Simulation summary

Q: What does LDA give for Ta5Nb3Pt2 [Amm2] (remark: doubtful: it includes the strain energy of another functional's geometry)?
A: The ΔE_mix vs. Fmmm Nb4Pt and Fmmm Ta4Pt is 0.652 meV atom⁻¹.